Compound; Space group; System; observed; Method; Theoretical E_gap [eV]
zinc blende GaAs; F-43m; -3% strain along [001], no Poisson relaxation; unstrained GaAs (F-43m): band gap 1.42 eV (298 K, direct); HSE06@PBE; 0.91